First-principles data

CsCl-type MoTa, (110)-oriented surface by r2SCAN+rVV10 -> vacuum work function 4.8 eV